DFT results

DFT (PBEsol) predicts that ordered Ge0.5Si0.5O2 (001) (P2_1/c) (4.7 Å film) has an electron affinity of 4.33 eV.

HSE06@PBE predicts that the (100) surface of Zn5SeTe4 (I-4) (18.9 Å film) has an ionization energy of 5.75 eV.

HSE06@PBE gives a sheet of Mo2Te3S (Cm) (2 layers) a computed smallest direct gap of 1.186 eV.

hybrid DFT (HSE06) predicts that the (010) surface of Hg2SeTe (Pmc21) (7.7 Å film) has a computed band gap of 1.07 eV.